crystal	system	functional	shortest nonbonded N···Ge distance between adsorbate N and surface Ge [Å]	largest-magnitude change in N-N bond length on adsorption (signed) [Å]
N$_{2}$ on clean Ge(100)-p(2×2) with buckled dimers	associative (non-dissociative) adsorption at 0.78 nm⁻²	r2SCAN+rVV10	2.98	0.001